DFT results

| compound | theory | remark | adatom–surface atom exchange barrier, Eex [eV] |
|---|---|---|---|
| a single Co adatom on Ta(110) with Si in a quarter of its top layer | r²SCAN+rVV10 | not checked against measurements; the adatom is metastable, as it's lower once it enters or rearranges the surface; a lower route may have been missed; probably depends on the cell's size; the added element's arrangement is assumed | 0.782 |
| lone Mo adatom on an Ir-doped Mo(110) surface (1/4 of top-layer sites substituted) | GGA-PBEsol | not checked against measurements; the added element's arrangement is assumed | 1.661 |